ordered Hf₀.₅Zr₀.₂₅Ti₀.₂₅O₂ in C2/m; PBEsol (remark: doubtful); me* 1.05 m₀
FeMnNiPt₃ in P4mm, under an applied pressure of 6 GPa; PBEsol (remark: not the ground state; doubtful); magnetocrystalline anisotropy energy (MAE, easy axis positive) 0.150 meV atom⁻¹; volumetric magnetocrystalline anisotropy Kmc (positive for easy axis, negative for easy plane) 1.865 MJ/m³
MnFe15 in Pm-3m; PBEsol; E_form 0.02 eV per atom
BaBi₂ in Fd3̄m; r2SCAN; DOS within ~0.2 eV of EF 0.574 states/eV per atom
AuFe₂NW in P4/mmm; LAK (remark: not the ground state); E_form 0.12 eV per atom
CaAl2S4 in I422, +1.6% uniaxial strain along [100], other dimensions held; HSE06; me* 0.47 m₀
B₄CoFe₇ in Amm2; PET-OMat-S (machine-learned potential); lowest q = 0 optical phonon frequency ν_opt (minus sign if imaginary) 124.2 cm⁻¹
S₆SnZr₂ in P3̄m1; HSE06+D3; volume per atom 23.3 Å^3/atom
Ta3Co4Ge4 in Immm; PBEsol; lowest q = 0 optical phonon frequency ν_opt (minus sign if imaginary) 63.33 cm⁻¹
ordered Ge₀.₈Sn₀.₂S₀.₆Te₀.₄ in R3m; r2SCAN+rVV10; mh* (harmonic average over directions) 0.268 m₀
β-silicon carbide; PBEsol; me* 0.29 m₀; vs experiment: electron mass = 0.32 m_e (3C, conductivity)
Ag2CuAl3 in P4/mmm; PBEsol; volume per atom 15.2 Å^3/atom
C10H6As4O4 in Fmmm, +2.4% biaxial strain in the (001) plane, other dimensions held; r2SCAN+D3(BJ); avg. NN distance rNN 1.272 Å; minimum first-shell coordination distance d_min of H 0.973 Å; longest H–X distance (X = first-shell neighbor) 1.076 Å
TiAg in R-3m; HSE06; DOS within ~0.2 eV of EF 1.099 states/eV per atom; mean carrier speed at the Fermi energy 3.797 10⁵ m/s; total-energy difference E − E_P4/mmm 55.77 meV atom⁻¹
MoTaW₅ in Fmm2; optB88-vdW; DOS within ~0.2 eV of EF 0.423 states/eV per atom
Al₆Co₂CuRh₂Ru in Pmm2; HSE06; E_form -0.80 eV per atom
Fe₂Ni₃Pd₃ in Pmmm; PBEsol; DOS within ~0.2 eV of EF 0.771 states/eV per atom; electron spin polarization in an energy window around EF -60.41 %; G_Hill 92.45 GPa; modulus of elasticity (Hill average) 241.7 GPa; largest on-site spin moment 3.121 μ_B; Poisson's ratio (Voigt–Reuss–Hill average) 0.307
ordered In₀.₂₅Al₀.₇₅As₀.₇₅P₀.₂₅ in Amm2, [100]–[001] shear strain: +3%; PBE0; photon energy at which the absorption coefficient reaches 10 μm⁻¹ 3.697 eV; optical reflectance for 589 nm light 24.08 %; refractive index n (λ = 589 nm) 2.927; k at 589 nm 0.000; refractive index n (λ = 193 nm) 2.121; k at 193 nm 3.007
Al₆CoCr₄Fe in Amm2; PET-OMat-S (machine-learned potential) (remark: not the ground state); lowest q = 0 optical phonon frequency ν_opt (minus sign if imaginary) 102.9 cm⁻¹
H₄PdSr₂ in I4/mmm; SCAN+rVV10; mh* (harmonic average over directions) 0.844 m₀
ordered Sn₀.₅Ge₀.₅ in Amm2, uniaxial strain ε = -0.5% along [100]; r2SCAN; DOS within ~0.2 eV of EF 0.365 states/eV per atom; uniaxial stress σ (positive in tension) -0.369 GPa
Co₃Cr₂Sn₂ in R3m; PBEsol; a-axis length 4.126 Å; c 19.88 Å; density ρ 8.809 g/cm^3; avg. NN distance rNN 2.482 Å; minimum first-shell coordination distance d_min of Cr 2.440 Å; longest Cr–X distance (X = first-shell neighbor) 2.841 Å
ordered Mg₀.₆Hg₀.₄S₀.₂Te₀.₈ in R3m, uniaxial strain ε = +1% along [11̄00]; HSE06; volume per atom 32.2 Å^3/atom
MnPt₃ in P4/mmm; AM05; calculated E_gap 0.00 eV